Crystal	Space group	System	Theory	Remark	Calculated smallest direct gap [eV]	lab value
trigonal TlGaSSe	P3m1, no. 156	under uniaxial strain of +0.75% in the [1-100] direction	B1WC	-	0.947	-
Ga3Y4BN8	P3m1	-	r²SCAN	-	0.960	-
monoclinic ordered Sn0.2Ge0.2Si0.6	C2/m, no. 12	-	HSE	-	1.160	-
trigonal ScPbIO6	P312, no. 149	lattice fixed to that of GaPbIO6	B3LYP	-	3.728	-
monoclinic ordered HfSSe0.5Te0.5	Cm, no. 8	pressure: 1 GPa	HSE06+D3(BJ)	doubtful	0.517	-
hexagonal AlB2N3	P-6m2, no. 187	-	HSE	-	0.955	-
triclinic C8H8O2Se2	P-1, no. 2	lattice fixed to that of C8H8O2S2	HSE06+D3	-	1.874	-
chalcopyrite CuAlTe2	-	+1.6% uniaxial deformation along [100], cell otherwise fixed	DFT-LDA	-	1.131	unstrained CuAlTe2 (I-42d): band gap 2.06 eV
orthorhombic K2S3	Cmc21, no. 36	under uniaxial strain of +1.6% in the [100] direction	HSE12	-	2.819	-
monoclinic ordered ScInSe0.5S2.5	Cm, no. 8	-	HSE06+D3	-	1.990	-
CF4	C2/c	at 8 GPa	RS-DDH	-	16.84	-
octafluoronaphthalene (C10F8)	-	pressure: 1 GPa	HSE06+D3(BJ)	-	4.031	-